Computed values

Crystal  System  Functional  Remark  Result
bare Mo(110) surface  ordered monolayer of the carboxylic acid C12H24O2 (R-COOH → RCOO* + ½ H2, R = undecyl), 4.09 molecules/nm², 2 per cell  rev-vdW-DF2  this kind of calculation missed its lab check; such changes were mostly too negative; a carboxylate has bent over, and binds through its carbon too  work function shift relative to the uncoated surface -0.75 eV
bare Cu(100) surface  ordered monolayer of the amine C4H11N (R-NH2 → RNH2*, R = butyl), 5.26 molecules/nm², 2 per cell  BEEF-vdW on rev-vdW-DF2 geometries  this kind of calculation missed its lab check; such changes were mostly too negative  work function shift relative to the uncoated surface -2.83 eV
bare (001) surface of the monoclinic polymorph of WO₃  ordered monolayer of the thiol C12H26S (R-SH → RS* + H*, R = dodecyl, H* on a surface anion), 1.84 molecules/nm², 1 per cell  optB88-vdW on rev-vdW-DF2 geometries  this kind of calculation missed its lab check; such changes were mostly too negative; protons moved, so the layer isn't quite the equation's product  ΔΦ (vacuum level shift, no band bending) -1.21 eV
clean (0001) facet of α-phase Al₂O₃  ordered monolayer of the thiol C12H26S (R-SH → RS* + H*, R = dodecyl, H* on a surface anion), 5.11 molecules/nm², 1 per cell  optB88-vdW on rev-vdW-DF2 geometries  this kind of calculation missed its lab check; such changes were mostly too negative  ΔΦ (vacuum level shift, no band bending) 0.66 eV
bare W(110)  ordered monolayer of the alkyne C14H26 (R-C≡CH → RCC* + ½ H2, R = dodecyl), 4.72 molecules per nm², 1 per cell  BEEF-vdW on rev-vdW-DF2 geometries  this kind of calculation missed its lab check; such changes were mostly too negative  work function shift relative to the uncoated surface -1.03 eV
bare monoclinic HfO2(-111)  ordered monolayer of the thiol C11H24OS (R-SH → RS* + H*, R = 11-hydroxyundecyl, H* on a surface anion), 2.29 molecules per nm², 1 per cell  rev-vdW-DF2  this kind of calculation missed its lab check; such changes were mostly too negative  ΔΦ (vacuum level shift, no band bending) -1.40 eV
TiO₂(101) (anatase, clean surface)  ordered monolayer of the carboxylic acid C5H10O2 (R-COOH → RCOO* + H*, R = butyl, H* on a surface anion), 3.45 molecules/nm², 2 per cell  r2SCAN+rVV10 on rev-vdW-DF2 geometries  this kind of calculation missed its lab check; such changes were mostly too negative  ΔΦ (vacuum level shift, no band bending) -1.23 eV
bare Ru(0001) surface  ordered monolayer of the thiol C11H24S (R-SH → RS* + ½ H2, R = undecyl), 3.97 molecules/nm², 1 per cell  BEEF-vdW on rev-vdW-DF2 geometries  this kind of calculation missed its lab check; such changes were mostly too negative  work function shift relative to the uncoated surface -1.97 eV
uncoated Cu₂O(111) substrate  ordered monolayer of the thiol C11H22S (R-SH → RS* + H*, R = undec-10-enyl, H* on a surface anion), 3.23 molecules/nm², 1 per cell  r2SCAN+rVV10 on rev-vdW-DF2 geometries  this kind of calculation missed its lab check; such changes were mostly too negative; a non-stoichiometric surface may be more stable; includes a rearrangement of the surface  ΔΦ (vacuum level shift, no band bending) -1.14 eV
β-Si₃N₄(0001) with OH at 6.0 × 10¹⁴ cm⁻² and NH at 6.0 × 10¹⁴ cm⁻²  ordered monolayer of the silanetriol C12H28O3Si (O-H* + R-Si(OH)3 → O-Si(OH)2R* + H2O, R = dodecyl), 4 molecules/nm², 2 per cell  optB88-vdW on rev-vdW-DF2 geometries  this kind of calculation missed its lab check; such changes were mostly too negative; the silanes aren't cross-linked  ΔΦ (vacuum level shift, no band bending) -1.65 eV
bare TiN(100)  ordered monolayer of the thiol C11H24S (R-SH → RS* + ½ H2, R = undecyl), 3.74 molecules per nm², 1 per cell  optB88-vdW on rev-vdW-DF2 geometries  this kind of calculation missed its lab check; such changes were mostly too negative; noisy by about 0.05 eV  work function shift relative to the uncoated surface 0.95 eV
bare Co(0001) surface  ordered monolayer of the phosphonic acid C8H19O3P (R-PO(OH)2 → RPO3H* + ½ H2, R = octyl), 3.17 molecules/nm², 1 per cell  BEEF-vdW on rev-vdW-DF2 geometries  this kind of calculation missed its lab check; such changes were mostly too negative  work function shift relative to the uncoated surface -0.93 eV
bare Ta(110) surface  ordered monolayer of the phosphonic acid C12H27O3P (R-PO(OH)2 → RPO3* + H2, R = dodecyl), 5.21 molecules/nm², 2 per cell  r2SCAN+rVV10 on rev-vdW-DF2 geometries  this kind of calculation missed its lab check; such changes were mostly too negative  work function shift relative to the uncoated surface -3.17 eV
α-cristobalite SiO₂(101) surface with 4.9 single silanol groups per nm²  ordered monolayer of the silanetriol C4H12O3Si (O-H* + R-Si(OH)3 → O-Si(OH)2R* + H2O, R = butyl), 2.45 molecules/nm², 1 per cell  optB88-vdW on rev-vdW-DF2 geometries  this kind of calculation missed its lab check; such changes were mostly too negative; the silanes aren't cross-linked  ΔΦ (vacuum level shift, no band bending) -0.03 eV
Si(111), with one H on each top Si atom  ordered monolayer of the alkene C14H25F3 (Si-H* + R-CH=CH2 → Si-CH2CH2R*, R = 12,12,12-trifluorododecyl), 3.91 molecules per nm², 2 per cell  rev-vdW-DF2  this kind of calculation missed its lab check; such changes were mostly too negative  ΔΦ (vacuum level shift, no band bending) 0.36 eV
bare Au(111)  ordered monolayer of the thiol C18H38S (R-SH → RS* + ½ H2, R = octadecyl), 5.49 molecules per nm², 2 per cell  optB88-vdW on rev-vdW-DF2 geometries  this kind of calculation missed its lab check; without the metal adatoms that real thiolates bind; such changes were mostly too negative; noisy by about 0.05 eV; without the herringbone reconstruction  work function shift relative to the uncoated surface -1.59 eV